DFT results

Within r²SCAN+rVV10, Hg8Cd3MoTe12 (P1) is found to have a bulk modulus K of 38 GPa.
Pr2Ni3Ge5 (Ibam) was studied in DFT (PBEsol), where its bulk modulus K equals 117 GPa.
orthorhombic AlDyMn (Imma, orthorhombic) was studied in r2SCAN meta-GGA, where its shear modulus G equals 52 GPa and its Young's modulus of elasticity equals 125 GPa.
a cubic BeTe4Zn3(110) slab (P-43m, cubic) was studied in band alignment (HSE06, as a correction to r²SCAN+rVV10), where its HSE06 driving force for photocatalytic H₂ evolution at pH 7 equals 1.16 eV, its E(O₂/H₂O) − EV (HSE06, pH 7) equals 0.39 eV and its lesser of the H₂ and O₂ evolution margins in neutral water at the lowest-energy facet with the HSE06 hybrid functional equals 0.39 eV.
PrPd2Al (Pnma) was studied in r2SCAN meta-GGA (remark: 4f moments left out), where its net magnetic moment μ equals 0.0 μ_B/atom.
Within HSE06 hybrid DFT, AgZnInTe3 (C222) is found to have a calculated band gap of 1.0 eV.
MgZnSnO4 (P4122) was studied in r²SCAN+rVV10, where its net magnetic moment μ equals 0.0 μ_B/atom.
cubic In5O12Y3 (Ia-3d, cubic) was studied in r2SCAN meta-GGA, where its volume equals 14 Å³ per atom.
a D022 Al3V(110) slab was studied in r2SCAN meta-GGA, where its work function Φ equals 4.1 eV.
monoclinic CaI4Mn (C2/m, monoclinic) was studied in r²SCAN+rVV10, where its net magnetic moment μ equals 0.0 μ_B/atom.
A neutral In monovacancy in tetragonal In2SnTe (I-42d, tetragonal) (In-rich) was studied in r²SCAN+rVV10, where its formation enthalpy equals 1.4 eV.
Within r2SCAN meta-GGA, trigonal OTi6 (P-31c, trigonal) is found to have a degree of elongation of the equilibrium particle shape of 1.02, a Wulff shape flatness of 1, a surface area fraction of the dominant form on the equilibrium crystal shape of 39 %, a Wulff-averaged surface energy of 2.179 J/m^2, an energy of formation of a 5 nm nanocrystal of -0.625 eV atom⁻¹ and a sphericity of the equilibrium crystal shape of 0.95.
monoclinic BaNb36O96Sr5 (C2, monoclinic) was studied in HSE06 hybrid DFT, where its calculated band gap equals 3.4 eV.
Within r²SCAN+rVV10, Y4GeTe4 (C2/m) is found to have a volume of 31 Å³ per atom.
cubic B6Ni21Sb2 (Fm-3m, cubic) was studied in r2SCAN meta-GGA, where its bulk modulus K equals 234 GPa.
orthorhombic Ag2CdGeS4 (Pna2_1, orthorhombic) was studied in r2SCAN meta-GGA, where its volume equals 23 Å³ per atom.
Within HSE06, as a correction to r²SCAN+rVV10, a rhombohedral Al4C3(0001) slab is found to have a HSE06 ionization potential of the most stable surface of 4.46 eV and a HSE06 electron affinity of 2.30 eV.
Within r²SCAN+rVV10, orthorhombic CuPbSe3Tb (Pnma, orthorhombic) (remark: 4f moments left out) is found to have a net magnetic moment μ of 0.0 μ_B/atom.
Within r²SCAN+rVV10, LiLa16Cu15Sb32 (I-42m) is found to have a net magnetic moment μ of 0.0 μ_B/atom.
orthorhombic Ag3CsO32Ta12 (P222, orthorhombic) was studied in HSE06 hybrid DFT, where its calculated band gap equals 3.8 eV.
Within r²SCAN+rVV10, corundum-type Mg4O9Ta2 is found to have a shear modulus G of 87 GPa and a Young's modulus of elasticity of 223 GPa.
triclinic Ga2O12Se4Sr (P-1, triclinic) (start: r²SCAN) was studied in G0W0@r²SCAN, where its minimum direct band gap Eg (G0W0 on r2SCAN) equals 6.98 eV and its offset of the smallest direct gap above the band gap in G0W0 starting from r2SCAN equals 0.03 eV.
Within HSE06 hybrid DFT, Ca2CrWO6 (P21/c) is found to have a heat of formation of -2.6 eV atom⁻¹.
monoclinic ordered Bi2Te0.5S2.5 (Cm, monoclinic) was studied in r²SCAN+rVV10, where its ρ equals 6.70 g cm⁻³, its energy relative to the most stable decomposition products equals 30 meV atom⁻¹ and its cohesive energy Ec equals 3.20 eV atom⁻¹.
The (001) surface of PrAsO4 (I41/a) was studied in the study of adsorption in HSE06 (starting from r²SCAN's structures), where its E_ads of H2O (HSE06) equals -0.95 eV.
Within r2SCAN meta-GGA, monoclinic BaBi2O4 (C2/m, monoclinic) is found to have a calculated min. direct gap of 3.21 eV.
Within r2SCAN meta-GGA, tetragonal AuHf (P4/nmm, tetragonal) is found to have a degree of elongation of the equilibrium particle shape of 1, a Wulff shape flatness of 1.09, a surface area fraction of the dominant form on the equilibrium crystal shape of 38.9 %, a Wulff-averaged surface energy of 1.73 J/m^2, an energy of formation of a 5 nm nanocrystal of -0.315 eV atom⁻¹ and a sphericity of the equilibrium crystal shape of 0.93.
triclinic F44Pa4Sr7W (P1, triclinic) was studied in r2SCAN meta-GGA (remark: the magnetic order is undecided), where its largest atomic magnetic moment equals 0.57 μ_B, its μ_0M_s equals 0.03 T and its energy by which FM order is favored over the best competing order equals 0.0 meV per magnetic atom.
triclinic Cr8F48Ti7Y (P-1, triclinic) was studied in r²SCAN+U, where its heat of formation equals -3.4 eV atom⁻¹.
Within r2SCAN meta-GGA, a trigonal HfMnSb2(11-20) slab (P-3m1, trigonal) (slab: large) is found to have a meta-GGA (r2SCAN) adsorption energy for *O of -1.564 eV.
Within DFT-LDA, rhombohedral AsSSc2 (R-3m, rhombohedral) is found to have a heat of formation of -1.8 eV atom⁻¹.
orthorhombic CdIn6Sn4Sr3 (Immm, orthorhombic) was studied in r²SCAN+rVV10, where its bulk modulus K equals 42 GPa.